DFT results

formula	system	functional	remark	result
amorphous In-Zn-O with In:Zn = 1:3	Zn atom (bonded to 4 O; 3.11 Å from the defect) at interstitial H (charge -1; as H on metal; nearest metals Zn at 1.5 Å, Zn at 1.8 Å, Zn at 2.1 Å, Zn at 2.7 Å and Zn at 3.1 Å)	r²SCAN	such values missed their lab check; a learned potential made the glass; usually not the lowest form at this charge; the sign means little, as η is near 1	quadrupole coupling C_Q of ⁶⁷Zn 14.4 MHz; field-gradient asymmetry η 0.94
amorphous Ga-Zn-O with Ga:Zn = 1:1	Zn atom (bonded to 5 O at 1.92 to 2.32 Å), defect-free, quenched sample 4	r²SCAN	such values missed their lab check; a learned potential made the glass; the sign means little, as η is near 1	quadrupole coupling C_Q of ⁶⁷Zn -19.0 MHz; field-gradient asymmetry η 0.99
amorphous Ga-Zn-O with Ga:Zn = 1:2	Zn atom (bonded to 4 O; 3.77 Å from the defect) at an O vacancy (charge 0; the missing O was bonded to 3 Ga; nearest metals Ga at 1.4 Å, Ga at 1.7 Å, Ga at 2.4 Å, Zn at 3.4 Å and Zn at 3.7 Å)	LAK on r2SCAN geometries	such values missed their lab check; a learned potential made the glass; includes a lasting rearrangement of the glass	quadrupole coupling C_Q of ⁶⁷Zn -14.3 MHz
amorphous Ga-Zn-O with Ga:Zn = 2:1	Zn atom (bonded to 4 O; 3.59 Å from the defect) at interstitial H (charge +1; as a hydroxyl; nearest metals Ga at 2.3 Å, Zn at 2.6 Å, Zn at 2.6 Å, Ga at 3.0 Å and Zn at 3.3 Å)	LAK on r2SCAN geometries	such values missed their lab check; a learned potential made the glass	quadrupole coupling C_Q of ⁶⁷Zn -29.8 MHz
amorphous In-Zn oxide (In:Zn = 1:2)	Zn atom (bonded to 4 O at 1.95 to 2.02 Å), defect-free, quenched sample 5	HSE06 on r2SCAN geometries	such values missed their lab check; a learned potential made the glass	quadrupole coupling C_Q of ⁶⁷Zn -12.1 MHz
amorphous Ga-Zn-O with Ga:Zn = 1:5	Zn atom (bonded to 3 O; 3.53 Å from the defect) at an O vacancy holding two H (charge 0; as two H on metals; the missing O was bonded to 4 Zn; nearest metals Zn at 2.0 Å, Zn at 2.1 Å, Zn at 2.4 Å, Zn at 2.8 Å and Zn at 2.9 Å)	HSE06 on r2SCAN geometries	such values missed their lab check; a learned potential made the glass; includes a lasting rearrangement of the glass	quadrupole coupling C_Q of ⁶⁷Zn 51.8 MHz
amorphous indium gallium zinc oxide with an atomic ratio of In:Ga:Zn = 1:3:6	Zn atom (bonded to 5 O; to 4 O without the defect; 2.75 Å from the defect) at interstitial H (charge -1; as a hydroxyl; nearest metals Zn at 2.6 Å, Zn at 2.6 Å, Zn at 2.6 Å, Ga at 2.7 Å and Zn at 2.7 Å)	HSE06 on r2SCAN geometries	such values missed their lab check; a learned potential made the glass; metals trap two of the electrons, and in HSE06 such forms are almost never as stable as charge +1; includes a lasting rearrangement of the glass	quadrupole coupling C_Q of ⁶⁷Zn 21.6 MHz
amorphous In-Zn-O with In:Zn = 1:5	Zn atom (bonded to 4 O; to 3 O without the defect; 2.37 Å from the defect) at interstitial H (charge -1; as a hydroxyl; nearest metals Zn at 2.2 Å, Zn at 2.3 Å, Zn at 2.4 Å, Zn at 2.4 Å and Zn at 2.5 Å)	r²SCAN	such values missed their lab check; a learned potential made the glass; metals trap two of the electrons, and in HSE06 such forms are almost never as stable as charge +1; includes a lasting rearrangement of the glass	quadrupole coupling C_Q of ⁶⁷Zn 29.7 MHz; field-gradient asymmetry η 0.29
amorphous In-Ga-Zn oxide (In:Ga:Zn = 2:1:3)	Zn atom (bonded to 4 O; 2.49 Å from the defect) at interstitial H (charge -1; as a hydroxyl; nearest metals Zn at 2.5 Å, In at 2.5 Å, Zn at 2.5 Å, Zn at 2.6 Å and In at 2.7 Å)	r²SCAN	such values missed their lab check; a learned potential made the glass; it may ionize in a larger cell; metals trap two of the electrons, and in HSE06 such forms are almost never as stable as charge +1	quadrupole coupling C_Q of ⁶⁷Zn 23.2 MHz; field-gradient asymmetry η 0.84
amorphous In-Zn-O with In:Zn = 2:1	Zn atom (bonded to 4 O at 1.92 to 2.09 Å), defect-free, quenched sample 4	HSE06 on r2SCAN geometries	such values missed their lab check; a learned potential made the glass	quadrupole coupling C_Q of ⁶⁷Zn 32.6 MHz
amorphous In-Zn-O with In:Zn = 1:1	Zn atom (bonded to 4 O; 2.99 Å from the defect) at an O vacancy (charge 0; the missing O was bonded to 2 In and 2 Zn; nearest metals In at 1.4 Å, Zn at 1.7 Å, In at 2.6 Å, Zn at 2.7 Å and Zn at 3.0 Å)	r²SCAN	such values missed their lab check; a learned potential made the glass; it may ionize in a larger cell	quadrupole coupling C_Q of ⁶⁷Zn 19.0 MHz; field-gradient asymmetry η 0.39
amorphous In-Ga-Zn oxide (In:Ga:Zn = 1:3:2)	Zn atom (bonded to 2 O and 1 H; to 3 O without the defect; 1.51 Å from the defect) at an O vacancy with one H 2.1 Å away (charge -1; as H on metal; the missing O was bonded to 1 In, 1 Ga and 1 Zn; the metals nearest to the vacant site are Zn at 1.5 Å, Ga at 1.6 Å, In at 2.4 Å, Ga at 3.1 Å and Zn at 3.3 Å)	r²SCAN	such values missed their lab check; a learned potential made the glass; the structure isn't a minimum in HSE06; metals trap two of the electrons, and in HSE06 such forms are almost never as stable as charge +1; the sign means little, as η is near 1	quadrupole coupling C_Q of ⁶⁷Zn -16.7 MHz; field-gradient asymmetry η 0.94
amorphous In-Ga-Zn oxide (In:Ga:Zn = 2:1:1)	Zn atom (bonded to 4 O; 2.69 Å from the defect) at an O vacancy holding one H (charge -1; as H on metal; the missing O was bonded to 2 In and 1 Ga; nearest metals In at 2.0 Å, In at 2.1 Å, Ga at 2.1 Å, Zn at 2.7 Å and Zn at 3.2 Å)	LAK on r2SCAN geometries	such values missed their lab check; a learned potential made the glass; it may ionize in a larger cell; metals trap two of the electrons, and in HSE06 such forms are almost never as stable as charge +1	quadrupole coupling C_Q of ⁶⁷Zn -22.6 MHz
amorphous InGaZnO4 cooled from the melt at 3 K/ps	Zn atom (bonded to 4 O; to 5 O without the defect; 2.31 Å from the defect) at an O vacancy with one H 2.2 Å away (charge -1; as H on metal; the missing O was bonded to 1 In, 1 Ga and 2 Zn; the metals nearest to the vacant site are Ga at 1.7 Å, Zn at 1.8 Å, Zn at 2.3 Å, In at 2.4 Å and Zn at 2.9 Å)	r²SCAN	such values missed their lab check; a learned potential made the glass; metals trap two of the electrons, and in HSE06 such forms are almost never as stable as charge +1	quadrupole coupling C_Q of ⁶⁷Zn 22.1 MHz; field-gradient asymmetry η 0.56
amorphous In-Ga-Zn oxide (In:Ga:Zn = 1:1:2)	Zn atom (bonded to 4 O at 1.86 to 2.09 Å), defect-free, quenched sample 7	HSE06 on r2SCAN geometries	such values missed their lab check; a learned potential made the glass	quadrupole coupling C_Q of ⁶⁷Zn -31.0 MHz
amorphous In-Ga-Zn oxide (In:Ga:Zn = 1:1:4)	Zn atom (bonded to 4 O; 3.87 Å from the defect) at an O vacancy holding one H (charge -1; as H on metal; the missing O was bonded to 1 In and 3 Zn; nearest metals Zn at 1.7 Å, Zn at 1.9 Å, Zn at 2.0 Å, In at 2.4 Å and Zn at 3.6 Å)	HSE06 on r2SCAN geometries	such values missed their lab check; a learned potential made the glass; it may ionize in a larger cell; metals trap two of the electrons, and in HSE06 such forms are almost never as stable as charge +1; includes a lasting rearrangement of the glass	quadrupole coupling C_Q of ⁶⁷Zn -25.9 MHz